With HSE06 hybrid DFT, we obtain for substitutional Mo on the Si site in 3C-SiC (space group F4̄3m, no. 216) (net spin 0 μB at charge +2 and 1 μB at charge +1) (remark: such values missed their lab check) a reorganisation energy λ for q = +2, starting at the q = +1 equilibrium geometry of 0.33 eV, a Huang–Rhys factor on the q = +2 potential energy surface, starting from the q = +1 structure of 3.8, a ħω_eff, charge state q = +2, along the +2/+1 configuration coordinate of 79 meV, a reorganisation energy λ for q = +1, starting at the q = +2 equilibrium geometry of 0.33 eV, a Huang–Rhys factor on the q = +1 potential energy surface, starting from the q = +2 structure of 3.9 and a ħω_eff, charge state q = +1, along the +2/+1 configuration coordinate of 79 meV.
With LAK on r2SCAN geometries, we obtain for a Zn atom (neighbours O at 1.90 and 1.99 Å; H at 1.69 Å; nearest metal In at 2.77 Å; 1.69 Å from the defect) at an O vacancy holding one H (charge 0; as H on metal; the missing O was bonded to 2 In and 1 Zn; nearest metals Zn at 1.8 Å, In at 2.2 Å, In at 2.3 Å, Zn at 2.9 Å and Ga at 3.5 Å) in amorphous In-Ga-Zn oxide (In:Ga:Zn = 2:1:2) (remark: not checked against measurements; a learned potential made the glass; it may ionize in a larger cell; the isotropic part lacks core polarization; this form is never the stable one in HSE06) an a_iso(⁶⁷Zn) of 244 MHz, a ⁶⁷Zn HFC tensor principal value of least magnitude of 231 MHz, an intermediate-magnitude principal value of the ⁶⁷Zn hyperfine tensor of 233 MHz and a ⁶⁷Zn hyperfine principal value (largest in magnitude) of 268 MHz.
Calculations on Al(C₂H₅)₃/Cl-covered γ-TiAl(110) (Al-terminated, 8.8 Cl/nm²) (1.37 nm² cell) with optB88-vdW//rev-vdW-DF2 (remark: the same calculation in rev-vdW-DF2 missed its lab check on clean surfaces; the surface itself rearranges; the layer rearranges into a lower form than its reference; an adsorbed state may be short-lived; it may split as it lands; the search may have missed a lower arrangement of the layer; may include a further rebuilding of the surface; the layer is metastable; it binds differently on the clean surface) yield a change in adsorption energy relative to the clean surface (positive = weaker binding) of 0.27 eV.
With r2SCAN meta-GGA, we obtain for substitutional Sc on the Al site next to substitutional Hf on the Al site in 2H-AlN (charge +1, atom: N with 2 Al at 1.88 to 1.89 Å, 1 Hf at 2.01 Å and 1 Sc at 2.10 Å, 2.0 Å from the defect) a N Bader charge q (ground state) of -2.04 e and a defect-induced change in the Bader charge on nitrogen of 0.36 e.
With rev-vdW-DF2, we obtain for NH₃* on hfac-precovered Rh(111) (1.3 hfac/nm²) (1.57 nm² cell, hfac: hexafluoroacetylacetonate) (remark: this method missed its lab check on clean surfaces; the clean surface's cell may differ in width) a change in adsorption energy relative to the clean surface (positive = weaker binding) of -0.52 eV.
Calculations on the band of the Mo-O stretch of O bonded to Mo and W (mixed with the W-O stretch of O bonded to Mo and W; one mode per cell) at the reacting site before the step MoO2Cl* → MoO2* + Cl* (earlier: MoO2Cl2 dissociates at its bond to Cl) on bare W(110) (1.1 nm² cell) with rev-vdW-DF2 (remark: other bonds also changed, which the equation doesn't show) yield a mean bond distance of the stretching bonds of 1.876 angstrom.
Calculations on Mo on In's site in bixbyite In2O3 (space group Ia-3) (charge +2, spin 1/2, on the In site with 6 O at a mean 2.19 Å, about C2 symmetry, nucleus: Mo with 6 O at 1.87 to 2.19 Å, part of the defect and with the most spin) with DD-PBE0 on HSE06 geometries yield an integrated spin magnetization in the atom's Voronoi volume of 0.809 electrons.
Calculations on V_O with 2 added H near the a-HfO₂/a-SiO₂ interface (5.5 Å into the amorphous HfO2 from interface 1) with HSE06 hybrid DFT (remark: one site in one model; the passivant doesn't stay bonded at the defect; this method missed its lab check) yield an isotropic part of the 177Hf hyperfine tensor at the atom with the largest spin, charge state +3 of 276.8 MHz.